{"formula": "NiZr", "sg": "P21/m", "xc": "optB88-vdW", "density of states within about 0.4 eV of the Fermi level [states/eV per atom]": 0.800}
{"formula": "ScTiGa", "sg": "P4/nmm", "xc": "AM05", "density of states within about 0.4 eV of the Fermi level [states/eV per atom]": 1.098}
{"formula": "CaIrPtGe2", "sg": "P4/nmm", "xc": "HSE", "density of states within about 0.4 eV of the Fermi level [states/eV per atom]": 0.284}
{"formula": "NiAs-type IrSn", "sg": "P63/mmc", "xc": "GGA-PBEsol", "density of states within about 0.4 eV of the Fermi level [states/eV per atom]": 0.432}